Computed values

| Formula | Symmetry | expt. | Theory | Result |
|---|---|---|---|---|
| Y₄HfN₅ | C2/m, No. 12 | - | r²SCAN | ρ 7.23 g/cm3; E_hull (compound itself excluded from the hull) 3 meV atom⁻¹; cohesion energy 6.66 eV/atom; electronic density of states at the Fermi level N(EF) 0.13 per eV per atom |
| PdZrF₆ | R-3, No. 148 | - | r²SCAN | ρ 4.20 g/cm3; E_hull (compound itself excluded from the hull) 40 meV atom⁻¹; cohesion energy 4.90 eV/atom |
| Y3Cu2 | Cmmm | - | r2SCAN+rVV10 | ρ 5.48 g/cm3; E_hull (compound itself excluded from the hull) 37 meV atom⁻¹; cohesion energy 4.41 eV/atom; electronic density of states at the Fermi level N(EF) 0.81 per eV per atom |
| ordered HgSe₀.₅S₀.₅ | P-4m2, No. 115 | - | LDA | ρ 8.13 g/cm3; E_hull (compound itself excluded from the hull) 5 meV atom⁻¹; electronic density of states at the Fermi level N(EF) 0.01 per eV per atom |
| Pb₄Zr₃TeO₁₃ | R3m, No. 160 | - | r2SCAN+rVV10 | ρ 7.78 g/cm3; E_hull (compound itself excluded from the hull) 4 meV atom⁻¹; cohesion energy 5.71 eV/atom |
| rhombohedral antimony | - | density 6.697 g/cm³ (α (rhombohedral), 299 K), cohesive energy 63.2 kcal/mol (enthalpy of atomization) | r2SCAN+rVV10 | ρ 6.57 g/cm3; E_hull (compound itself excluded from the hull) 0 meV atom⁻¹; cohesion energy 2.77 eV/atom; electronic density of states at the Fermi level N(EF) 0.07 per eV per atom |
| Sr4Ag3Zn | Pmm2 | - | r²SCAN | ρ 4.85 g/cm3; E_hull (compound itself excluded from the hull) 0 meV atom⁻¹; cohesion energy 2.42 eV/atom; electronic density of states at the Fermi level N(EF) 0.57 per eV per atom |
| LuRhO₃ perovskite | - | - | r²SCAN | ρ 9.73 g/cm3; E_hull (compound itself excluded from the hull) -34 meV atom⁻¹; cohesion energy 6.03 eV/atom |
| ordered Cd₀.₇₅Zn₀.₂₅O | Pmn2₁, No. 31 | - | r²SCAN | ρ 6.45 g/cm3; E_hull (compound itself excluded from the hull) 62 meV atom⁻¹; cohesion energy 3.30 eV/atom |
| CsCl-type CaCd | - | - | r²SCAN | ρ 4.56 g/cm3; E_hull (compound itself excluded from the hull) -41 meV atom⁻¹; cohesion energy 1.96 eV/atom; electronic density of states at the Fermi level N(EF) 0.59 per eV per atom |
| Fe₅Ir₃ | Cmmm, No. 65 | - | r²SCAN | ρ 13.46 g/cm3; E_hull (compound itself excluded from the hull) 11 meV atom⁻¹; cohesion energy 5.76 eV/atom; electronic density of states at the Fermi level N(EF) 0.30 per eV per atom |
| MgZn4Se5 | I-4 | - | r²SCAN | ρ 4.83 g/cm3; E_hull (compound itself excluded from the hull) 9 meV atom⁻¹; cohesion energy 2.99 eV/atom |
| GdNi₇O₁₂ | Im-3, No. 204 | - | r²SCAN | ρ 6.87 g/cm3; cohesion energy 4.92 eV/atom; electronic density of states at the Fermi level N(EF) 0.15 per eV per atom |
| NaMnSi₂O₆ clinopyroxene | - | density 3.51 g/cm³ (clinopyroxene) | r2SCAN+U | ρ 3.59 g/cm3; E_hull (compound itself excluded from the hull) -15 meV atom⁻¹ |
| ε-GaTe | P-6m2 | GaTe (monoclinic, C2/m): density 5.44 g/cm³ | r²SCAN | ρ 5.14 g/cm3; E_hull (compound itself excluded from the hull) -91 meV atom⁻¹; cohesion energy 2.99 eV/atom |
| Ge₃AsP₂ | C2/m, No. 12 | - | r2SCAN+rVV10 | ρ 4.41 g/cm3; E_hull (compound itself excluded from the hull) 1 meV atom⁻¹; cohesion energy 3.75 eV/atom |
| MgBeTe2 | I-42d | - | r²SCAN | ρ 4.32 g/cm3; E_hull (compound itself excluded from the hull) 39 meV atom⁻¹; cohesion energy 3.24 eV/atom |
| Al₂Ge₂O₇ | C2/c, No. 15 | - | GGA-PBEsol | ρ 4.07 g/cm3; E_hull (compound itself excluded from the hull) 48 meV atom⁻¹ |
| Li2VF4 | Imma | - | r2SCAN+U | ρ 3.16 g/cm3; E_hull (compound itself excluded from the hull) 28 meV atom⁻¹ |
| Ti₃NbAl₂ | P-3m1, No. 164 | - | r²SCAN | ρ 4.85 g/cm3; E_hull (compound itself excluded from the hull) 1 meV atom⁻¹; cohesion energy 4.97 eV/atom; electronic density of states at the Fermi level N(EF) 0.98 per eV per atom |
| α-gallium germanium telluride | - | density 5.3 g/cm³ (rhombohedral, directly measured, below X-ray density) | r2SCAN+rVV10 | ρ 5.40 g/cm3; E_hull (compound itself excluded from the hull) -3 meV atom⁻¹; cohesion energy 3.48 eV/atom |
| InSbTe₃ | R3m, No. 160 | - | rev-vdW-DF2 | ρ 5.85 g/cm3; E_hull (compound itself excluded from the hull) 37 meV atom⁻¹ |
| CuHg2GaS4 | I-42m | - | r2SCAN+rVV10 | ρ 6.33 g/cm3; cohesion energy 3.06 eV/atom |
| CaMgSb₂ | Pnma, No. 62 | - | r²SCAN | ρ 4.56 g/cm3; E_hull (compound itself excluded from the hull) 50 meV atom⁻¹; cohesion energy 3.00 eV/atom; electronic density of states at the Fermi level N(EF) 0.04 per eV per atom |